Compound  Symmetry  Case  Method  Calculated band gap [eV]
CoSO<sub>4</sub>  No. 63  NM calculation  PBE+U  0.00